Calculated properties

| Formula | Theory | Interface binding energy [meV Å⁻²] | Separation between the two sheets [angstrom] | Interface dipole barrier [eV] |
|---|---|---|---|---|
| bilayer with ZrNCl on top of CdI₂ | r2SCAN+rVV10 | 10.5 | 3.59 | -0.0273 |